C54 RuAl2, (001) in-plane biaxial strain of +2% by r²SCAN -> total energy per atom referenced to zero strain 12.36 meV per atom, average in-plane stress (tensile positive) 6.865 GPa